Calculated properties

Within PBEsol on HSE06 bands, electrons in Ga4AsP3 in P-43m is found to have an all-valley density-of-states mass m_DOS at 300 K of 0.32 m0, an effective DOS N_eff (T = 300 K) of 0.46 ×10¹⁹ per cm³, a calculated Seebeck coefficient S at 300 K and 1 × 10¹⁸ cm⁻³ of -290 μV/K, a modeled maximum power factor at 300 K of 9.0 μW/(cm K²), an ε_inf of 9.70 and a static dielectric constant of 11.8.
Within PBEsol on HSE06 bands with spin–orbit coupling, electrons in the conduction band of 2H-tungsten diselenide in P6_3/mmc, hexagonal is found to have an all-valley density-of-states mass m_DOS at 300 K of 1.6 m0, an effective DOS N_eff (T = 300 K) of 5.3 ×10¹⁹ per cm³, a calculated Seebeck coefficient S at 300 K and 1 × 10¹⁸ cm⁻³ of -490 μV/K, a modeled maximum power factor at 300 K of 35 μW/(cm K²), an ε_inf of 11.0 and a static dielectric constant of 11.2.